We ran rev-vdW-DF2//r2SCAN+rVV10 on the etch reaction HfF4(s) + Hacac(g) → HfF3(acac)(g) + HF(g) of bulk solid HfF4 [C2/c] (remark: only r2SCAN+rVV10 has a lab check's verdict) and found that its overall energy of reaction per atom etched is 1.80 eV.
We ran RPBE//r2SCAN+rVV10 on the reaction Al* + 3 F* + 2 Hacac(g) → Al vacancy + AlF(acac)2(g) + 2 HF(g) at a top Al atom (originally bonded to 2 O and 2 F) on am-Al2O3 with 7.2 F per nm² of surface (1.11 nm² slab cell) (remark: r2SCAN+rVV10 missed its lab check on which materials etch; one patch of a glass that a learned potential made; the surface is metastable, as it has a lower form) and found that its overall energy of reaction per atom etched is 1.24 eV.
When the reaction Ga* + 3 F* + 3 Hhfac(g) → Ga vacancy + Ga(hfac)3(g) + 3 HF(g) at a top Ga atom (originally bonded to 5 F) on glassy GaF3 (1.39 nm² slab cell) is calculated with HSE06-D3(BJ)//r2SCAN+rVV10 (remark: r2SCAN+rVV10 missed its lab check on which materials etch; one site of one small amorphous model), the overall energy of reaction per atom etched is 1.36 eV.
When the etch reaction AlF3(s) + 3 HBr(g) → AlBr3(g) + 3 HF(g) of bulk solid AlF3 [R-3c] is calculated with ωB97M-V//r2SCAN+rVV10 (remark: only r2SCAN+rVV10 has a lab check's verdict), the overall energy of reaction per atom etched is 3.91 eV.
We ran RPBE//r2SCAN+rVV10 on the reaction Zn* + 2 F* + NMe3(g) → Zn vacancy + ZnF2(NMe3)(g) at a top Zn atom (originally bonded to 4 F and 1 O) on fluorinated wurtzite ZnO (10-10) surface with an F coverage of 11.9 nm⁻² (1.34 nm² slab cell) (remark: not checked against measurements; the surface is metastable, as it has a lower form) and found that its overall energy of reaction per atom etched is 0.78 eV.
We ran ωB97M-V//r2SCAN+rVV10 on the reaction Zr* + 4 F* + 4 Sn(acac)2(g) → Zr vacancy + Zr(acac)4(g) + 4 SnF(acac)(g) at a top Zr atom (originally bonded to 6 F) on (100) crystal plane of beta-phase ZrF4, as a surface (1.54 nm² slab cell) (remark: r2SCAN+rVV10 missed its lab check on which materials etch) and found that its overall energy of reaction per atom etched is 2.63 eV.
When the reaction Cu* + 2 HCl(g) + 2 NH3(g) → CuCl2(NH3)2(g) + H2(g) at the added Cu atom (originally bonded to 3 Cu) on Cu(111) with one atom added on the surface (1.37 nm² slab cell) is calculated with rev-vdW-DF2//r2SCAN+rVV10 (remark: not checked against measurements), the overall energy of reaction per atom etched is -1.45 eV.
When the etch reaction MgCl2(s) + CH3OH(g) → MgCl(OCH3)(g) + HCl(g) of bulk MgCl2 [R-3m] is calculated with ωB97M-V//r2SCAN+rVV10 (remark: only r2SCAN+rVV10 has a lab check's verdict), the overall energy of reaction per atom etched is 3.55 eV.
When the reaction Hf* + 4 F* + 3 H(Me2amd)(g) → Hf vacancy + HfF(Me2amd)3(g) + 3 HF(g) (Me2amd = N,N'-dimethylacetamidinate) at a top Hf atom (originally bonded to already come out onto the surface, 6.3 Å from its site, and has 6 F) on surface-fluorinated monoclinic HfO2(-111) (F coverage: 18.3 atoms/nm²) (after surface restructuring, in a cell of 1.31 nm²) is calculated with HSE06-D3(BJ)//r2SCAN+rVV10 (remark: r2SCAN+rVV10 missed its lab check on which materials etch; the surface has many rebuilt forms, and lower ones may exist; the surface is metastable, as it has a lower form), the overall energy of reaction per atom etched is 3.77 eV.
When the reaction Ga* + 3 F* + Sn(acac)2(g) → Ga vacancy + GaF2(acac)(g) + SnF(acac)(g) at a top Ga atom (originally bonded to 3 F and 2 O) on fluorinated β-Ga2O3(010), with 11.6 F per nm² (1.37 nm² cell) is calculated with RPBE//r2SCAN+rVV10 (remark: r2SCAN+rVV10 missed its lab check on which materials etch; the surface is metastable, as it has a lower form), the overall energy of reaction per atom etched is 0.91 eV.
When the reaction Hf* + 4 F* + CH4(g) → Hf vacancy + HfF3(CH3)(g) + HF(g) at a top Hf atom (originally bonded to 6 F) on glassy HfOF2 (1.39 nm² slab cell) is calculated with ωB97M-V//r2SCAN+rVV10 (remark: r2SCAN+rVV10 missed its lab check on which materials etch; one site of one small amorphous model), the overall energy of reaction per atom etched is 5.26 eV.
When the reaction Zr* + 4 F* + Zn(C2H5)2(g) → Zr vacancy + ZrF3(C2H5)(g) + ZnF(C2H5)(g) at a top Zr atom (originally bonded to 6 F) on (100) crystal plane of beta-phase ZrF4, as a surface (1.54 nm² slab cell) is calculated with r2SCAN+rVV10 (remark: this method missed its lab check on which materials etch), the overall energy of reaction per atom etched is 4.57 eV.
When the reaction Zr* + 4 F* + 2 H(Me2amd)(g) → Zr vacancy + ZrF2(Me2amd)2(g) + 2 HF(g) (Me2amd = N,N'-dimethylacetamidinate) at a top Zr atom (originally bonded to already come out onto the surface, 6.4 Å from its site, and has 6 F) on surface-fluorinated monoclinic ZrO2(-111) (F coverage: 18.0 atoms/nm²) (after surface restructuring, in a cell of 1.33 nm²) is calculated with RPBE//r2SCAN+rVV10 (remark: r2SCAN+rVV10 missed its lab check on which materials etch; the surface has many rebuilt forms, and lower ones may exist; the surface is metastable, as it has a lower form), the overall energy of reaction per atom etched is 2.31 eV.
When the etch reaction NiCl2(s) + 2 CH3OH(g) → Ni(OCH3)2(g) + 2 HCl(g) of bulk solid NiCl2 [R-3m] is calculated with r2SCAN+rVV10, the overall energy of reaction per atom etched is 4.02 eV.
When the reaction Zr* + 4 F* + Sn(acac)2(g) → Zr vacancy + ZrF3(acac)(g) + SnF(acac)(g) at a top Zr atom (originally bonded to already come out onto the surface, 6.4 Å from its site, and has 6 F) on fluorinated monoclinic ZrO2(-111), with 18.0 F per nm² (in a rebuilt form of the surface, 1.33 nm² cell) is calculated with RPBE//r2SCAN+rVV10 (remark: r2SCAN+rVV10 missed its lab check on which materials etch; the surface has many rebuilt forms, and lower ones may exist; the surface is metastable, as it has a lower form), the overall energy of reaction per atom etched is 0.44 eV.
When the reaction Sc* + 3 F* + 3 Hacac(g) → Sc vacancy + Sc(acac)3(g) + 3 HF(g) at a top Sc atom (originally bonded to 6 F) on sixfold-coordinated site on ScF3(100) (1.62 nm² slab cell) is calculated with rev-vdW-DF2//r2SCAN+rVV10 (remark: r2SCAN+rVV10 missed its lab check on which materials etch; includes a rearrangement of the surface; the vacancy's form may be peculiar to r2SCAN+rVV10), the overall energy of reaction per atom etched is 3.37 eV.